Compound & Case & Theory & Remark & Result \\
\hline
gaseous AlMe2(OH2) & name: aquadimethylaluminium & binary-encounter-Bethe (BEB) theory on G0W0 levels//ωB97X-D3(BJ) & this method missed its lab check & peak electron-impact total ionization cross section (TICS) 13.4 Å² \\
complexation equilibrium [Pb(C$_3$H$_2$O$_4$)(H$_2$O)$_3$](aq) + C$_3$H$_2$O$_4$²⁻(aq) ⇌ [Pb(C$_3$H$_2$O$_4$)$_2$(H$_2$O)]²⁻(aq) + 2 H$_2$O & ligand, in any protonation state: malonate & PBE0-D3(BJ)/SMD//B3LYP-D4 with 12 explicit outer waters & the same calculation in ωB97M-V/SMD missed its lab check; the method's mean absolute error on like measurements is 3.3 log units & log10 of the stability constant at 25 °C -0.1 \\
aqueous [PtCl2(OH)4]²⁻ + 2 H⁺ + 2 e⁻ → [PtCl2(OH)2]²⁻ + 2 H2O & - & ωB97M-V/C-PCM//B3LYP-D4 with no outer waters & the same calculation in ωB97M-V/SMD missed its lab check & standard redox potential (vs. SHE) 1.06 V \\
a-SiO$_2$ surface at a coverage of 4.1 OH/nm² & band of the Si-O stretch of OH bonded to Si (mixed with the antisymmetric Si-O stretch of O bonded to two Si; the lower in wavenumber of 2 such; one mode per cell) at the reacting site after the step O-H* + O-Si(nPr)Cl2* → (O)2Si(nPr)Cl* + HCl (earlier: Si(nPr)Cl3 binds at O-H and loses Cl as HCl), slab model with a cell area of 1.5 nm² & rev-vdW-DF2 & not checked against measurements; one small patch, and a learned potential made the glass; the product may have lower forms & absolute IR intensity A per cell (E-field perpendicular to the surface) 75 km/mol \\